Computed values

## Ta6W5Mo in Immm, (010) slab, 20.4 Å film
PET-OMAD-S (machine-learned potential) results
surface energy σ: 3.08 J/m2

## SrCu2Al3 in P6/mmm
SCAN results
theoretical energy band gap: 0.00 eV

## Hf2Nb2CN2 in Imm2, (010) surface, 6.7 Å film
PET-OMAD-S (machine-learned potential) results
surface energy σ: 1.71 J/m2

## Hf6CN in P-31c
optB88-vdW results
electronic DOS in a window of about ±0.4 eV centered on the Fermi energy: 0.708 states/eV per atom